Simulation summary

Zr incorporated on the Hf sublattice neighboring Nb incorporated on the Hf sublattice in monoclinic HfO<sub>2</sub> (P2<sub>1</sub>/c) (charge 0, spin 1/2, about C1 symmetry, nucleus: Zr with 7 O at 2.04 to 2.27 Å, part of the defect, 3.92 Å from the atom with the most spin) was studied in DD-PBE0 on HSE06 geometries, where its integrated spin magnetization in the atom's Voronoi volume equals 0.010 electrons.